Simulation summary

ordered Na₀.₅Li₀.₅Ge (space group C2) by PW91 => density of states within about 0.4 eV of the Fermi energy 0.323 states/eV per atom
Ti4CP2 (space group P-62m) by PBEsol => density of states within about 0.4 eV of the Fermi energy 0.617 states/eV per atom
MnFe₂Pd₄Ni₅ intermetallic (space group Pmm2) by PBEsol => density of states within about 0.4 eV of the Fermi energy 0.868 states/eV per atom, spin polarization P close to the Fermi level -40.72 %, maximum spin magnetic moment on a single atom 3.403 Bohr magnetons
lithium indium tantalum phosphide (LiInTaP₃) (space group Ama2) by PBEsol => density of states within about 0.4 eV of the Fermi energy 0.345 states/eV per atom
SnGeSi4As8 (space group Pm) by PBEsol+D3(BJ) => density of states within about 0.4 eV of the Fermi energy 0.270 states/eV per atom
hafnium vanadium tantalum silicide (Hf₄VTa₅Si₆) (space group P3) by PBE => density of states within about 0.4 eV of the Fermi energy 0.674 states/eV per atom
TiTaNbNi₉ intermetallic (space group P4mm) by r²SCAN => density of states within about 0.4 eV of the Fermi energy 0.896 states/eV per atom
GeScInTe₄ (space group F222) by PBE (remark: doubtful) => density of states within about 0.4 eV of the Fermi energy 0.416 states/eV per atom
AlInB2Sb4 (space group P-4m2) by revPBE => density of states within about 0.4 eV of the Fermi energy 0.102 states/eV per atom
Cr2MoO9 (space group Cmmm) by PBE => density of states within about 0.4 eV of the Fermi energy 0.355 states/eV per atom, spin polarization P close to the Fermi level -12.03 %, maximum spin magnetic moment on a single atom 0.113 Bohr magnetons
Ti₃MoAl₈ intermetallic (space group Amm2), uniaxial strain ∥ [100]: +0.75% by PBEsol => density of states within about 0.4 eV of the Fermi energy 0.564 states/eV per atom, energy relative to the unstrained structure 0.360 meV per atom, uniaxial normal stress (compression negative) 1.198 GPa
hafnium titanium tungsten nitride (Hf₃Ti₂WN₆) (space group Pm) by r²SCAN => density of states within about 0.4 eV of the Fermi energy 0.355 states/eV per atom
zirconium niobium nitride (ZrNb₇N₈) (space group P2/m) by PBEsol => density of states within about 0.4 eV of the Fermi energy 0.410 states/eV per atom
MnFe₂Co₄Ni₅ intermetallic (space group Pmmm), ε = +3.6% along [001], all other strain components zero by LDA => density of states within about 0.4 eV of the Fermi energy 1.204 states/eV per atom, spin polarization P close to the Fermi level -16.48 %, maximum spin magnetic moment on a single atom 2.629 Bohr magnetons
Cu₂GeSe₃ (space group Cm) by PBEsol => density of states within about 0.4 eV of the Fermi energy 0.400 states/eV per atom, total-energy difference E − E(ordered Cc) 51.90 meV per atom
MnFePtNi₉ intermetallic (space group Amm2), (001) in-plane biaxial strain of +1.2% by PBEsol => density of states within about 0.4 eV of the Fermi energy 1.169 states/eV per atom, spin polarization P close to the Fermi level -36.79 %, maximum spin magnetic moment on a single atom 3.258 Bohr magnetons, energy relative to the unstrained structure 3.684 meV per atom, mean in-plane stress (negative in compression) 4.567 GPa
strontium titanium molybdenum oxide (Sr₃TiMoO₇) (space group I4mm), (100) in-plane biaxial strain of +3% by PBE => density of states within about 0.4 eV of the Fermi energy 0.236 states/eV per atom, energy relative to the unstrained structure 20.36 meV per atom, mean in-plane stress (negative in compression) 7.865 GPa
tungsten titanium oxide (WTiO₄) (space group Pmn2₁), (001) in-plane biaxial strain of +1% by PBEsol => density of states within about 0.4 eV of the Fermi energy 0.439 states/eV per atom, energy relative to the unstrained structure 1.731 meV per atom, mean in-plane stress (negative in compression) 2.840 GPa
MnFe₂CoNi₈ intermetallic (space group Pmm2), uniaxial strain ∥ [010]: -1.2% by RPBE => density of states within about 0.4 eV of the Fermi energy 0.793 states/eV per atom, spin polarization P close to the Fermi level -41.96 %, maximum spin magnetic moment on a single atom 3.376 Bohr magnetons
Fe₂W Laves phase, sheared by +2.4% between the [0001] and [1-100] axes by PBEsol (remark: doubtful) => density of states within about 0.4 eV of the Fermi energy 1.168 states/eV per atom, spin polarization P close to the Fermi level 6.51 %, maximum spin magnetic moment on a single atom 1.027 Bohr magnetons, energy relative to the unstrained structure 2.798 meV per atom, shear stress 3.142 GPa
Co2Ni3Si10 (space group Immm), +0.75% shear strain between [100] and [001] by MS2 => density of states within about 0.4 eV of the Fermi energy 0.166 states/eV per atom
RuFe₂Pt intermetallic (space group P4/mmm) by r²SCAN => density of states within about 0.4 eV of the Fermi energy 0.688 states/eV per atom, maximum spin magnetic moment on a single atom 3.090 Bohr magnetons
NiAgAl₃ intermetallic (space group P3m1), (0001) in-plane biaxial strain of +1.2% by LDA => density of states within about 0.4 eV of the Fermi energy 0.216 states/eV per atom, energy relative to the unstrained structure 3.652 meV per atom, mean in-plane stress (negative in compression) 3.241 GPa
Pb₃C₂Ge (space group P3m1), P = 6 GPa by PBE => density of states within about 0.4 eV of the Fermi energy 0.225 states/eV per atom